When the reaction Ge-Se + HCl → Ge-Cl + H-Se of one molecule with one Ge-Se bond in vitreous GeSe2 (site selected as typical, Ge–Se distance 2.35 Å, first shell of 4 Se for the attacked Ge and 2 Ge for the leaving Se, Ge–Se–Ge = 107°) is calculated with transition-state theory on r²SCAN+rVV10 (remark: not checked against measurements; a learned potential made the glass; the highest of 2 saddles; no tunnelling or back reaction), the log10 of the prefactor in s⁻¹ (including the zero-point term, 25 °C) is 13.4, the log10 of the rate constant in s⁻¹ (once the molecule is beside the bond, 400 °C) is 6.8, the log10 of the rate per bond in s⁻¹ (in equilibrium with the gas at 1 bar, 400 °C) is -2.9, the log10 of the prefactor in s⁻¹ (including the zero-point term, 400 °C) is 13.1, the log10 of the rate constant in s⁻¹ (once the molecule is beside the bond, 900 °C) is 9.4 and the log10 of the rate per bond in s⁻¹ (in equilibrium with the gas at 1 bar, 900 °C) is 0.9.